Crystal	Space group	System	Functional	Remark	Isotropic ²⁷Al hyperfine coupling a [MHz]	Axial ²⁷Al hyperfine coupling b (A∥ = a + 2b) [MHz]
α-Al2O3	R-3c	C replacing Al paired with La replacing Al, charge -2, spin 1/2, about C1 symmetry, nucleus: Al with 6 O at 1.78 to 2.05 Å, 2.8 Å from the atom with the most spin	PBEsol on HSE06 geometries	the isotropic part lacks core polarization	42.4	3.08
wurtzite AlN	P63mc	O on N's site next to Ti on Al's site, charge 0, spin 1, about Cs symmetry, nucleus: Al with 4 N at 1.85 to 1.92 Å, 2.98 Å from the atom with the most spin, mean of 2 alike	HSE06	the isotropic part lacks core polarization	6.69	0.44